Simulation summary

compound  system  functional  remark  binding energy of the Ti 2p3/2 photoemission line (zero at the Fermi level, calibrated using one measured line) [eV]
pristine TiN(100)  surface Ti atom (bonded to 5 N, and to Cl of the adsorbate; 0.1 Å below the adsorbate-free surface's top heavy atom) beside intact adsorbed SiMe3Cl, surface coverage 0.86 nm⁻²  PBEsol ΔSCF on r²SCAN+rVV10 geometries  its lab check passed, but had no case like this; its calibration, in a metal, may not carry over; at best metastable, as a reacted form is lower  454.83
clean (001)-oriented C54 TiSi2 surface  surface Ti atom (bonded to 8 Si, and to Cl of the adsorbate; level with the adsorbate-free surface's top heavy atom; one of 3 alike) beside reacted SiCl4 (split into Cl3Si (on Si and Ti) and Cl (on Ti)), surface coverage 0.64 nm⁻²  PBEsol ΔSCF on r²SCAN+rVV10 geometries  its lab check passed, but had no case like this; the thin slab distorts; the surface is metastable, as it has a lower form; its calibration, in a metal, may not carry over; other products may be lower  453.85